{"formula": "amorphous SiO2 with 4.1 OH per nm²", "case": "band of the antisymmetric C-H stretch of CH3 bonded to N (the lower in wavenumber of 2 such; 2 modes per cell) at the reacting site before the step O-H* + (O)2Hf(C5H5)(NMe2)* → (O)3Hf(C5H5)* + HNMe2 (earlier: HfCp(NMe2)3 binds at O-H and loses NMe2 as HNMe2, then the grafted group loses NMe2 as HNMe2 to another O-H), 1.5 nm² cell", "xc": "r2SCAN+rVV10", "remark": "such values missed their lab check in r2SCAN+rVV10; one small patch, and a learned potential made the glass", "harmonic wavenumber of the band's lowest mode [cm-1]": 3008, "harmonic wavenumber of the band's highest mode [cm-1]": 3016, "harmonic wavenumber (as seen by a field normal to the surface) [cm-1]": 3009, "harmonic wavenumber (as seen by a field parallel to the surface) [cm-1]": 3014}
{"formula": "OH-covered monoclinic HfO2(-111) (2.3 terminal OH nm⁻², 2.3 bridging OH nm⁻²)", "case": "band of the rock of CH2 bonded to C and Ga (3 modes per cell) at the reacting site after the step O-H* + GaEt3 → O-GaEt2* + C2H6, 1.3 nm² cell", "xc": "r2SCAN+rVV10", "remark": "such values missed their lab check in r2SCAN+rVV10; the product may have lower forms", "harmonic wavenumber of the band's lowest mode [cm-1]": 626, "harmonic wavenumber of the band's highest mode [cm-1]": 674}
{"formula": "bare Ru(0001)", "case": "band of the C-C stretch of CH bonded to two C and Ru (mixed with the bend of CH bonded to two C and Ru; the 2nd highest in wavenumber of 5 such; 2 modes per cell) at the reacting site after the step RuCp2 → Ru(C5H5)* + C5H5*, 1.0 nm² cell", "xc": "r2SCAN+rVV10", "remark": "such values missed their lab check in r2SCAN+rVV10; the product may have lower forms", "harmonic wavenumber of the band's lowest mode [cm-1]": 1298, "harmonic wavenumber of the band's highest mode [cm-1]": 1303}
{"formula": "Ir(111), with a quarter layer of O in fcc hollows (2×2)", "case": "band of the skeletal bend at CH bonded to two C and Ru (mixed with the antisymmetric Ru-C stretch of CH bonded to two C and Ru; the 3rd highest in wavenumber of 3 such; 2 modes per cell) at the reacting site after the step Ru(EtCp)2 → C14H17Ru* + H* (Ru(EtCp)2 dissociates at a C-H bond of an ethyl's CH3), 1.0 nm² cell", "xc": "r2SCAN+rVV10", "remark": "such values missed their lab check in r2SCAN+rVV10; the product may have lower forms", "harmonic wavenumber of the band's lowest mode [cm-1]": 587, "harmonic wavenumber of the band's highest mode [cm-1]": 606}
{"formula": "β-Si3N4(0001) with 6.0 NH2 and 6.0 NH per nm²", "case": "band of the C-C stretch of CH bonded to two C (mixed with the bend of CH bonded to two C; the highest in wavenumber of 3 such; 2 modes per cell) at the reacting site after the step N-H* + SiPh(OMe)3 → N-SiPh(OMe)2* + MeOH, 1.5 nm² cell", "xc": "r2SCAN+rVV10", "remark": "such values missed their lab check in r2SCAN+rVV10; the product may have lower forms", "harmonic wavenumber of the band's lowest mode [cm-1]": 1601, "harmonic wavenumber of the band's highest mode [cm-1]": 1626}